Computed values

We ran r2SCAN on HSE06 geometries on Si on Hf's site next to W on Hf's site in monoclinic HfO2 [P21/c] (charge +1, spin 1/2, about C1 symmetry, nucleus: Hf with 7 O at 2.06 to 2.28 Å, 3.43 Å from the atom with the most spin) and found that its N↑ − N↓ in the atom's Voronoi cell is 0.007 electrons.
When a pair made of a carbon antisite on the silicon site and a fluorine-for-carbon substitution in 4H-SiC [#186] (4H polytype, charge 0, spin 1/2, on the hexagonal site of Si and the quasi-cubic site of C, about Cs symmetry, nucleus: Si with 4 C at 1.88 to 1.91 Å, 2.8 Å from the atom with the most spin, mean of 2 alike) is calculated with PBEsol on HSE06 geometries, the N↑ − N↓ in the atom's Voronoi cell is 0.013 electrons.